Simulation summary

HSE06@PBE gives BaAlSiH (P3m1) (biaxially strained by -1% in the (0001) plane) a theoretical minimum vertical band gap of 1.605 eV.

GGA-PBEsol predicts that L11 PtCu (R-3m) (+1% biaxial strain in the (0001) plane) has an atomic volume of 13.6 Å^3/atom.

PET-OMAD-S (machine-learned potential) gives ScGaN2 (R-3m) an elastic stiffness c44 of 77.63 GPa.

PET-MAD-S 1.6 (machine-learned potential) predicts that Cu₂PbGeS₄ (I4̄) (biaxially strained by -1.2% in the (001) plane) has an E(ε) − E(0) of 0.930 meV/atom and a mean in-plane stress σ_∥ (positive = tensile) of -0.578 GPa.

GFN1-xTB (tight binding) gives ordered Ga₀.₇₅Al₀.₂₅N (P3m1) a bulk modulus B_0 of 98 GPa.

GGA-PBEsol predicts that Mn₃Ga (Pm3̄n) (+1% [111] uniaxial strain) has an a-axis lattice constant of 4.484 angstrom, a density ρ of 8.641 g/cm³, an avg. NN distance r_NN of 2.307 angstrom, a minimum first-shell distance around Ga of 2.503 angstrom, a first-shell Ga bond distance (max.) of 2.510 angstrom and an average transverse strain of -0.354 %. Experimentally, unstrained Mn3Ga (tetragonal, I4/mmm) has a density of 7184 kg/m³, or 7.184 g/cm³ (300 K, from X-ray cell).

PET-MAD-S 1.6 (machine-learned potential) gives CsSnI₂Br perovskite (P4/mmm) (-0.75% [100] uniaxial strain) an atomic volume of 44.8 Å^3/atom.

GGA-PBEsol gives Si₆C₅Ge (Cm) (at 12 gigapascals) a DOS within ~0.4 eV of E_F of 0.090 states/eV per atom.

AM05 predicts that YHfRu2 (P4/mmm) (on the lattice of ScHfRu2) has a DOS within ~0.2 eV of E_F of 0.347 states/eV per atom and an avg. Fermi velocity v_F of 7.676 10⁵ m/s.

GGA-PBE gives Ba2PbSnO6 (P4/mmm) (remark: doubtful: it includes the strain energy of another functional's geometry) a heat of formation of -1.95 eV per atom.

GGA-PBEsol predicts that NaZnHBr₂ (Pmmm) has a heat of formation of -0.82 eV per atom.

rev-vdW-DF2 gives MoReTe₄ (P6̄m2) an a-axis lattice constant of 3.593 angstrom, a lattice parameter c of 13.71 angstrom, a density ρ of 8.586 g/cm³ and an avg. NN distance r_NN of 2.718 angstrom.

optB88-vdW gives Ta3AlC2 (P63/mmc) (+1.5% biaxial strain in the (10-10) plane, other dimensions held) a DOS within ~0.4 eV of E_F of 0.216 states/eV per atom.

r²SCAN+D3(BJ) predicts that InGa2PAs2 (P3m1) has an atomic volume of 23.4 Å^3/atom.

GGA-PBEsol predicts that Zr₂NbCN₂ (Cm) (Cm-ordered, unlike-pair fraction 44%) has a density ρ of 6.980 g/cm³, an avg. NN distance r_NN of 2.159 angstrom, an a-axis lattice constant of 10.59 angstrom, a lattice parameter b of 6.045 angstrom, a lattice parameter c of 5.423 angstrom and a β angle of the conventional unit cell of 120.2 deg.

GGA-PBE predicts that AgMo3 (Pm-3m) has a heat of formation of 0.41 eV per atom.